Computed values

- ordered Cs0.5Rb0.5ZnBr3 in #187: RPBE shear modulus (Hill average) 4.50 GPa, Young's modulus (Hill average) 12.26 GPa, highest zone-centre vibration of the computed cell 179.4 cm⁻¹, energy of mixing from CsZnBr3 and RbZnBr3 in the P63/mmc structure 1.242 meV/atom, Poisson's ratio (Hill average) 0.363
- In2SbAs in P-4m2: PET-OMAD-S (machine-learned potential) shear modulus (Hill average) 21.59 GPa, Young's modulus (Hill average) 55.85 GPa, energy of mixing from InSb and InAs in the F-43m structure 17.16 meV/atom, Poisson's ratio (Hill average) 0.293, longitudinal speed of sound in a polycrystal 3.617 km/s, transverse speed of sound in a polycrystal 1.956 km/s
- AuCuSn2 in #156: PET-OMAD-S (machine-learned potential) shear modulus (Hill average) 28.00 GPa, Young's modulus (Hill average) 75.64 GPa, elastic constant C11 110.4 GPa, elastic constant C12 72.77 GPa, elastic constant C13 61.35 GPa, elastic constant C33 151.1 GPa
- TiNbO4 in #113: MACE-MPA-0 (machine-learned potential) shear modulus (Hill average) 73.95 GPa, Young's modulus (Hill average) 197.0 GPa, elastic constant C11 250.8 GPa, elastic constant C12 170.7 GPa, elastic constant C13 154.1 GPa, elastic constant C33 300.8 GPa
- Pt2Co3Ni3 in C2/m: MACE-MPA-0 (machine-learned potential) shear modulus (Hill average) 109.3 GPa, Young's modulus (Hill average) 281.4 GPa, highest zone-centre vibration of the computed cell 259.6 cm⁻¹, energy of mixing from PtNi3 and PtCo3 in the Cmmm structure 3.155 meV/atom, Poisson's ratio (Hill average) 0.287, longitudinal speed of sound in a polycrystal 5.422 km/s
- ordered Sn0.75Ge0.25S1.5Se0.5 in #12: LDA shear modulus (Hill average) 28.41 GPa, Young's modulus (Hill average) 70.67 GPa, energy of mixing from Sn2S3Se and Ge2S3Se in the R-3m structure 8.590 meV/atom, Poisson's ratio (Hill average) 0.244, longitudinal speed of sound in a polycrystal 4.162 km/s, transverse speed of sound in a polycrystal 2.423 km/s
- Hf3Nb5C7N in Amm2: PET-MAD-S 1.6 (machine-learned potential) shear modulus (Hill average) 173.3 GPa, Young's modulus (Hill average) 426.1 GPa, highest zone-centre vibration of the computed cell 644.8 cm⁻¹, Poisson's ratio (Hill average) 0.229, longitudinal speed of sound in a polycrystal 7.087 km/s, transverse speed of sound in a polycrystal 4.200 km/s
- Ga5AlAs5Sb in P3m1: PET-OMat-S (machine-learned potential) shear modulus (Hill average) 34.34 GPa, Young's modulus (Hill average) 85.59 GPa, elastic constant C11 104.8 GPa, elastic constant C12 36.81 GPa, elastic constant C13 25.28 GPa, elastic constant C33 122.0 GPa
- MgZnCdO3 in #8: SevenNet-l3i5 (machine-learned potential) shear modulus (Hill average) 34.15 GPa, Young's modulus (Hill average) 92.94 GPa, highest zone-centre vibration of the computed cell 559.1 cm⁻¹, energy of mixing from MgZn2O3 and MgCd2O3 in the Cm structure -1.982 meV/atom
- Ti3CN2 in #15: MACE-MPA-0 (machine-learned potential) shear modulus (Hill average) 206.4 GPa, Young's modulus (Hill average) 498.6 GPa
- ordered Ta0.5Nb0.5P in #8: PET-OMAD-S+D3(BJ) (machine-learned potential) shear modulus (Hill average) 109.5 GPa, Young's modulus (Hill average) 278.8 GPa, Poisson's ratio (Hill average) 0.273
- Al3InPAs2Sb in Amm2: PET-OMat-S (machine-learned potential) shear modulus (Hill average) 26.61 GPa, Young's modulus (Hill average) 70.25 GPa, highest zone-centre vibration of the computed cell 305.7 cm⁻¹, energy of mixing from In4PAs2Sb and Al4PAs2Sb in the Cmmm structure 18.02 meV/atom, Poisson's ratio (Hill average) 0.320, longitudinal speed of sound in a polycrystal 4.475 km/s
- CrSn2 in #180: PET-OMat-S (machine-learned potential) shear modulus (Hill average) 22.97 GPa, Young's modulus (Hill average) 62.30 GPa, elastic constant C11 89.72 GPa, elastic constant C12 47.48 GPa, elastic constant C13 66.09 GPa, elastic constant C33 144.0 GPa
- ordered W0.75Mo0.25O3 in #8: PET-OMat-S (machine-learned potential) shear modulus (Hill average) 73.28 GPa, Young's modulus (Hill average) 193.3 GPa, Poisson's ratio (Hill average) 0.319
- ordered ZnTe0.75Se0.25 in #38: Stillinger-Weber (force field) shear modulus (Hill average) 26.10 GPa, Young's modulus (Hill average) 69.12 GPa, highest zone-centre vibration of the computed cell 303.9 cm⁻¹, Poisson's ratio (Hill average) 0.324, longitudinal speed of sound in a polycrystal 4.237 km/s, transverse speed of sound in a polycrystal 2.162 km/s
- GeSb2STe3 in R3m: LDA shear modulus (Hill average) 28.84 GPa, Young's modulus (Hill average) 71.70 GPa, elastic constant C11 94.34 GPa, elastic constant C12 26.65 GPa, elastic constant C13 31.23 GPa, elastic constant C33 59.68 GPa
- CaPbZrTiO6 in #6: MACE-MPA-0 (machine-learned potential) (remark: doubtful: it relaxed to a cell whose proportions differ from the given one's by over 8%) shear modulus (Hill average) 29.77 GPa, Young's modulus (Hill average) 78.75 GPa, highest zone-centre vibration of the computed cell 756.0 cm⁻¹
- HfZr3CN3 in #38: PET-MAD-S 1.6 (machine-learned potential) shear modulus (Hill average) 149.7 GPa, Young's modulus (Hill average) 364.8 GPa, highest zone-centre vibration of the computed cell 580.2 cm⁻¹, energy of mixing from HfZr3N4 and HfZr3C4 in the Cmmm structure -49.37 meV/atom
- ScInAlGaO6 in #146: MACE-MPA-0 (machine-learned potential) shear modulus (Hill average) 83.10 GPa, Young's modulus (Hill average) 216.5 GPa, elastic constant C11 314.5 GPa, elastic constant C12 142.7 GPa, elastic constant C13 111.0 GPa, elastic constant C33 293.1 GPa
- KAgO2 in #14: MACE-MPA-0 (machine-learned potential) shear modulus (Hill average) 21.48 GPa, Young's modulus (Hill average) 56.54 GPa, Poisson's ratio (Hill average) 0.316, longitudinal speed of sound in a polycrystal 4.201 km/s, transverse speed of sound in a polycrystal 2.179 km/s, elastic Debye temperature 285.7 K
- AgCuSn in #139: PET-MAD-S 1.6 (machine-learned potential) shear modulus (Hill average) 14.38 GPa, Young's modulus (Hill average) 40.66 GPa, elastic constant C11 104.6 GPa, elastic constant C12 49.35 GPa, elastic constant C13 69.00 GPa, elastic constant C33 140.5 GPa
- ordered Ge2Sn0.5Si0.5N4 in #160: PET-OMat-S (machine-learned potential) shear modulus (Hill average) 153.7 GPa, Young's modulus (Hill average) 370.2 GPa, elastic constant C11 441.7 GPa, elastic constant C12 113.1 GPa, elastic constant C13 78.00 GPa, elastic constant C33 456.1 GPa
- InAlO3 in Cc: GGA-PBE shear modulus (Hill average) 39.57 GPa, Young's modulus (Hill average) 103.1 GPa, Poisson's ratio (Hill average) 0.303, longitudinal speed of sound in a polycrystal 5.850 km/s, transverse speed of sound in a polycrystal 3.110 km/s
- ordered TaAs0.5P0.5 in #7: PET-OMat-S (machine-learned potential) shear modulus (Hill average) 105.5 GPa, Young's modulus (Hill average) 267.1 GPa, energy of mixing from TaAs and TaP in the I41md structure 20.18 meV/atom, Poisson's ratio (Hill average) 0.266, longitudinal speed of sound in a polycrystal 5.343 km/s, transverse speed of sound in a polycrystal 3.015 km/s